First-principles data

## interstitial oxygen near the interface between amorphous Al2O3 and the underlying amorphous InGaZnO4, 1.5 Å into the amorphous InGaZnO4 from interface 2, bonded to 1 In + 2 O at charge +2, bonded to 1 Al + 1 Ga + 1 In + 1 Zn at charge -2
HISS results
remark: one site in one model; includes a wider rearrangement of the stack; not converged with the cell's size; its depth differs with its charge; the same calculation in HSE06 missed its lab check
ε(+1/-2) − E_VBM, a-InGaZnO4: 2.12 eV

## N_O-H complex near the a-SiO2/a-InGaZnO4 interface, 1.3 angstroms inside the SiO2 (amorphous) from interface 1
r2SCAN results
remark: one site in one model; one charge is only metastable; the passivant doesn't stay bonded at the defect; the same calculation in HSE06 missed its lab check
ε(+1/0) − E_VBM, a-InGaZnO4: -0.30 eV